Computed values

When orthorhombic sodium bismuth titanium oxide (NaBiTi2O6) [Imm2, No. 44] (lattice parameters set to NaBiHf2O6 values) is calculated with DFT-PBEsol (remark: without LO-TO splitting), the highest optical phonon frequency at Γ is 760 1/cm.
We ran PET-OMat-S (machine-learned potential) on rhombohedral InGa3AsSb3 [R3m, No. 160] ((0001) in-plane biaxial strain of -1.5%) (remark: without LO-TO splitting) and found that its highest optical phonon frequency at Γ is 238 1/cm.
We ran DFT (r2SCAN) on tetragonal Zn-Au-Cu compound Zn4AuCu [P4/mmm, No. 123] (lattice parameters set to Pd4AuCu values) and found that its DOS within ~0.2 eV of E_F is 0.219 states/eV per atom, its Drude plasma energy ħω_p averaged over directions is 8.703 eV, its free-carrier plasma energy in the ab plane is 8.828 eV, its ħω_p,c is 8.446 eV, its product of resistivity and electron mean free path, averaged over directions is 9.193 10⁻¹⁶ Ω m² and its basal-plane ρλ is 8.820 10⁻¹⁶ Ω m².
When NbWMo2Si8 [P4/mmm] is calculated with DFT (r2SCAN), the DOS within ~0.4 eV of E_F is 0.184 states/eV per atom.
When tetragonal Zn2SnSiAs4 [I-42m, No. 121] ((001) in-plane biaxial strain of +1.6%) is calculated with PET-OMAD-S (machine-learned potential), the average volume per atom is 23.4 Å3/atom.
When orthorhombic Rb2SnBrCl3I2 [Fmm2, No. 42] is calculated with hybrid DFT (HSE06), the calculated band gap E_g is 2.29 eV.
When triclinic aluminum gallium oxide (Al3GaO4) [P1, No. 1] is calculated with DFT (r2SCAN) (remark: without LO-TO splitting), the highest optical phonon frequency at Γ is 754 1/cm.
We ran r²SCAN+SOC on CdGePAs [R3m] and found that its calculated band gap E_g is 0.00 eV.
We ran PET-OMAD-S (machine-learned potential) on orthorhombic Ga6AlAsSb6 [Imm2, No. 44] (+1% uniaxial deformation along [100]) and found that its E(ε) − E(0) is 0.660 meV/atom and its uniaxial normal stress (compression negative) is 0.740 GPa.
When Sc2InAlN4 [C2/m] is calculated with DFT-PBEsol, the low-frequency dielectric constant is 42.2.
When monoclinic InGaAl2P2Sb2 [P2, No. 3] is calculated with PBEsol+D3(BJ)+SOC, the ΔE_f is -0.14 eV atom⁻¹.
When tetragonal magnesium mercury telluride (MgHgTe2) [I-42d, No. 122] (at a pressure of 1 GPa) is calculated with hybrid DFT (HSE06), the average volume per atom is 33.7 Å3/atom.